First-principles data

Calculations on HgCd3 (P63/mmc) with DFT-r2SCAN yield a D$_{calc}$ of 9.99 g/cm³, an energy above the convex hull of competing phases of 7 meV atom⁻¹, a crystal binding energy relative to isolated atoms of 0.91 eV/atom and a density of states at the Fermi level of 0.28 per eV per atom.

Calculations on In$_{17}$Al$_6$O$_{33}$(BO$_3$) (P1) with DFT-r2SCAN yield a D$_{calc}$ of 6.38 g/cm³, an energy above the convex hull of competing phases of 86 meV atom⁻¹ and a crystal binding energy relative to isolated atoms of 5.00 eV/atom.

With DFT-r2SCAN, we obtain for Y$_2$Au$_3$Al$_5$ (Ibam) a D$_{calc}$ of 7.75 g/cm³, an energy above the convex hull of competing phases of 7 meV atom⁻¹, a crystal binding energy relative to isolated atoms of 4.38 eV/atom and a density of states at the Fermi level of 0.36 per eV per atom.

With DFT-r2SCAN, we obtain for Sc$_2$ZrN$_3$ (P$\bar{3}$m1) a D$_{calc}$ of 5.33 g/cm³, a crystal binding energy relative to isolated atoms of 6.82 eV/atom and a density of states at the Fermi level of 0.164 per eV per atom.

With DFT-r2SCAN, we obtain for Ca2Ge (Pnma) a D$_{calc}$ of 3.04 g/cm³, an energy above the convex hull of competing phases of -74 meV atom⁻¹ and a crystal binding energy relative to isolated atoms of 3.41 eV/atom.

With DFT-r2SCAN, we obtain for CaNb$_3$O$_6$ (Immm) a D$_{calc}$ of 5.65 g/cm³, an energy above the convex hull of competing phases of 12 meV atom⁻¹ and a crystal binding energy relative to isolated atoms of 6.72 eV/atom.

With DFT-r2SCAN, we obtain for scheelite-type LuVO4 (I41/a) a D$_{calc}$ of 7.09 g/cm³, an energy above the convex hull of competing phases of 21 meV atom⁻¹ and a crystal binding energy relative to isolated atoms of 6.62 eV/atom. When LuVO4 (zircon-type, I41/amd) is measured, the density is 6.266 g/cm³ (single crystal, 296 K, X-ray density, single-crystal X-ray diffraction).

Calculations on RaSc2O2 (I4/mmm) with r2SCAN+rVV10 yield a D$_{calc}$ of 4.67 g/cm³, an energy above the convex hull of competing phases of 193 meV atom⁻¹, a crystal binding energy relative to isolated atoms of 5.58 eV/atom and a density of states at the Fermi level of 0.29 per eV per atom.